Crystal; Symmetry; System; Functional; Surface energy [J m⁻²]
orthorhombic platinum silicide(001) surface; No. 62; thickness t = 9.0 Å; PET-OMat-S (machine-learned potential); 1.4
rhombohedral Al2As5GaIn2(11-20) surface; No. 160; thickness t = 8.3 Å; DFT (PBEsol); 0.6